{"formula": "ZrVTe4", "sg": "P2/m", "xc": "r2SCAN+rVV10", "mean atomic volume [Å³ per atom]": 28.2}